Computed values

At the GGA-PBE level, the (0001) surface of Rb3Bi in P63/mmc (5.8 Å film) shows an E_surf of 0.15 J m⁻².

At the MACE-MPA-0 (machine-learned potential) level, CsNC(0 1 0) in Amm2 (film thickness 14.4 Å) shows an E_surf of 0.18 J m⁻².

According to GGA-PBE, VNbCN(11-20) in P3m1 (film thickness 5.8 Å) (remark: doubtful: it includes the strain energy of another functional's geometry) has an E_surf of 2.76 J m⁻².

According to GGA-PBEsol, a (1 0 0)-oriented surface of VReSi4 (vanadium rhenium silicide) in C2/m (film thickness 3.9 Å) (remark: doubtful: it includes the strain energy of another functional's geometry) has an E_surf of 2.55 J m⁻².